First-principles data

formula & symmetry & functional & result \\
\hline
Cs3CoCl5 & I4/mcm & r2SCAN+U+rVV10 & one-dimensional rms displacement of Cs atoms at 0 K 0.051 Å; one-dimensional rms displacement of Co atoms at 0 K 0.052 Å; one-dimensional rms displacement of Cl atoms at 0 K 0.070 Å \\
alpha-Bi₂B₈O₁₅ & - & DFT (r2SCAN) & static εr 7.1 \\